Simulation summary

compound  symmetry  system  functional  remark  heat of solution at saturation [eV]  change of volume [Å³ per solute atom]
C14 Mn2Nb  -  isolated Al solute atom  r2SCAN  it replaces Mn  -0.15  1.7
La3Ni3Zn  Cmcm  dilute Cu solute  r2SCAN  it replaces Ni  0.07  3.9